First-principles data

compound; functional; remark; 0 K bond dissociation energy [eV]
Ru(CO)(NH3) → Ru(NH3) + CO (gas phase); ωB97M-V//ωB97X-D3(BJ); "not checked against measurements; a ground state's spin is unsure"; 2.66
the gas-phase dissociation SeCl(NEtMe) → Se(NEtMe) + Cl; ωB97M-V//ωB97X-D3(BJ); not checked against measurements; 2.56